Computed values

Formula & Space group & System & Functional & Remark & Result \\
\hline
gas-phase reaction S(OEt)2 → S(OH)(OEt) + C2H4 & - & - & transition-state theory on ωB97M-V & not checked against measurements & base-10 logarithm of the high-pressure limiting rate constant (in s⁻¹) at 200 °C -13.6; base-10 logarithm of the high-pressure limiting rate constant (in s⁻¹) at 300 °C -8.8; base-10 logarithm of the high-pressure limiting rate constant (in s⁻¹) at 400 °C -5.4 \\
aqueous conversion of [Ti(NH2O)(OH)3(H2O)] (roughly octahedral, singlet, ligand bound by 1 O on N and 1 amine N) to [Ti(NH2O)(OH)3(H2O)2] (pentagonal bipyramidal, singlet, ligand bound by 1 O on N and 1 amine N) & - & balanced by liquid water; ligand, in any protonation state: hydroxylamine & PBE0-D3(BJ)/SMD//B3LYP-D4 with no outer waters & not checked against measurements & standard Gibbs energy change (ΔG°, 25 °C) 23.8 kJ mol⁻¹ \\
the gas-phase dissociative ionization e⁻ + TaF5(NCMe) → TaF4(NCMe) + F⁺ + 2 e⁻ & - & NCMe: acetonitrile & r²SCAN-D4//ωB97X-D3(BJ) & not checked against measurements & 0 K thermochemical threshold energy 23.83 eV \\
self-trapped holes (a peroxide at charge +2) in amorphous In-Ga-Zn oxide (In:Ga:Zn = 10:1:1) & - & on atoms within a few Å of an O site at the top of the valence band, originally bonded to Ga at 1.89 Å, In at 2.10 Å, In at 2.25 Å, In at 2.38 Å, Fermi level at the conduction band minimum, against the perfect film & DD-PBE0 & a learned potential made the glass; not checked against measurements, and a related check on crystals missed; a single hole may be bound too weakly; one site in one model & formation energy at charge +1 1.90 eV \\
tetragonal BTO & - & point defect Sb$_\text{Ti}$ & DD-RSH-CAM & the perfect host is probably unstable at 0 K; this method missed its lab check on levels & zero-phonon line for hole capture in charge state 0 3.39 eV; Franck–Condon shift for hole capture at charge 0 1.05 eV; mean phonon energy of the q → q + 1 hole-capture transition with q = 0 83 meV; S (Huang–Rhys, lower bound) for h⁺ capture at q = 0 12.7; classical barrier ΔE$_b$ for non-radiative hole capture in the 0 charge state 1.29 eV; peak emission energy E$_{em}$ for hole capture at charge 0 (if radiative) 2.33 eV \\
gas-phase reaction ZnCl(NC4H8) → ZnCl + NC4H8 & - & NC4H8: pyrrolidino & PBE0-D3(BJ) & - & Zn-N bond distance to the departing ligand in the reactant complex 1.791 angstrom; Σ(Wiberg-Mayer bond orders) to the leaving ligand 0.55; relaxed stretching force constant of the bond being broken 329 N/m; Bader charge of the leaving ligand in the reactant -0.49 e; ΔE$_{elec}$ for dissociation into unrelaxed fragments 284 kJ mol⁻¹ \\
gaseous LuCl & - & name: lutetium monochloride & PBE0-D3(BJ)//ωB97X-D3(BJ) & not checked against measurements; includes a large, rough spin-orbit shift & electron affinity (vertical) 0.42 eV \\
polar orthorhombic (Pca21) Hf0.5Zr0.5O2 with In on 3.12% of the cation sites and Ta on 3.12% of the cation sites & - & stress-free, one quasi-random Hf15Zr15InTaO64 cell, single domain, axis 1 the long one and 3 along the polarization as counted from fluorite & r2SCAN & not checked against measurements & d$_{33}$ -1.7 pm/V; d$_{31}$ -4.6 pm/V; d$_{32}$ -2.1 pm/V; d$_{15}$ -3.9 pm/V; d$_{24}$ 7.4 pm/V; substrate-clamped piezoelectric response d33,f along c -3.62 pm/V \\
NH$_2$OH + Si(OH)(NH$_2$)$_2$(NHSiH$_3$) → Si(OH)(NH$_2$)$_2$(ONH$_2$) + SiH$_3$(NH$_2$) (in water) & - & 1 M undissociated species in pure water, implicit solvent only & DLPNO-CCSD(T)/CBS//B3LYP-D4 plus ωB97M-V/SMD solvation & checked against only a few measurements & reaction free energy at 25 °C -25.5 kJ mol⁻¹ \\
yttrium-doped wurtzite Al$_{0.67}$Sc$_{0.33}$N (16.7% of cation sites) & - & (0001) film, equibiaxial strain -2%, one SQS realization, cell contents Al$_{24}$Sc$_{16}$Y$_8$N$_{48}$ & r²SCAN+rVV10 & - & volume per cation site 24.84 Å^3; unit-cell c/a ratio 1.545; mean wurtzite internal parameter u 0.3948; average biaxial film stress σ$_f$ (compressive negative) -4.4 GPa \\
Mo(110), with half a layer of O in threefold hollows (2×1) & - & surface Mo atom (bonded to O and 10 Mo, and to F of the adsorbate; 1.1 Å below the adsorbate-free surface's top heavy atom; one of 2 alike) beside intact adsorbed WF6, coverage 0.89 per nm² & r²SCAN ΔSCF on r²SCAN+rVV10 geometries & its lab check passed, but had no case like this & Mo 3d5/2 core-electron binding energy (CEBE) from E$_F$ on a scale anchored to one measured line 228.11 eV; ΔE$_B$(Mo 3d5/2) relative to the substrate line 0.22 eV; initial-state part of BE(Mo 3d5/2) − BE(substrate Mo 3d5/2) 0.38 eV; final-state (screening) contribution to the Mo 3d5/2 binding energy shift from the substrate line -0.16 eV \\
clean (001) surface of C54-TiSi$_2$ & - & reaction HfCl4 → HfCl3* + Cl* at a full inhibitor layer of bis(dimethylamino)dimethylsilane (bound by SiMe2(NMe2)2 → SiC4H12N* + C2H6N*; 1.3 per nm²), 1.57 nm² supercell, gas pressure 10 Pa & transition-state theory on rev-vdW-DF2//r²SCAN+rVV10 & not checked against measurements; from a constrained structure, not a true saddle; other bonds change too; the rate leaves out the wait in a deeper state, so may be far too fast; the slab has a lower form; the top may be a constrained point on the way into the layer; with estimated vibrations & log10 of net reaction events per site per second at 150 °C, disregarding competing reactions 0.1; log10 of net reaction events per site per second at 250 °C, disregarding competing reactions 0.0; log10 of net reaction events per site per second at 350 °C, disregarding competing reactions 0.0 \\
Ta (tantalum metal) & Im-3m & Ag diffusing by the vacancy mechanism, substitutional on the Ta site, paired with V_Ta & optB86b-vdW on r²SCAN geometries & not checked against measurements & activation energy for migration in three dimensions 0.98 eV; highest saddle-point energy for solute jumps, relative to the most stable solute–vacancy pair 0.98 eV; vacancy–solute binding energy, positive for attraction 0.29 eV \\
hydroxylated m-ZrO$_2$(-111) with 4.5 bridging OH/nm² & - & reaction Ru(dmbd)(CO)3 → Ru(dmbd)(CO)2* + CO (Ru(dmbd)(CO)3 = tricarbonyl(2,3-dimethylbutadiene)ruthenium), 1.33 nm² supercell, gas pressure 10 Pa & transition-state theory on optB88-vdW//r²SCAN+rVV10 & r2SCAN+rVV10 missed its lab check on sticking probabilities & log10 of net reaction events per site per second at 150 °C, disregarding competing reactions -7.4; log10 of net reaction events per site per second at 250 °C, disregarding competing reactions -6.4; log10 of net reaction events per site per second at 350 °C, disregarding competing reactions -5.6; log10 of net reaction events per site per second at 450 °C, disregarding competing reactions -5.1 \\
wurtzite gallium(III) nitride & P6$_3$mc & V$_\text{Ga}$-V$_\text{N}$ pair, total magnetic moment 1 μB for q = +1 and 0 μB for q = 0 & HISS & such values missed their lab check & photoluminescence linewidth at 0 K for recombination of a conduction-band electron with the defect in charge state +1 0.45 eV; PL FWHM (0 K, hole capture, initial charge 0) 0.43 eV \\
entrance-channel complex of the gas-phase Rh(CH$_2$CHCH$_2$)$_3$ + AlI$_3$ → Rh(CH$_2$CHCH$_2$)$_2$I + Al(CH$_2$CHCH$_2$)I$_2$ exchange reaction & - & S = 0 & PBE0-D3(BJ)//ωB97X-D3(BJ) & not checked against measurements & 298 K enthalpy referenced to the isolated reactants -78.8 kJ mol⁻¹ \\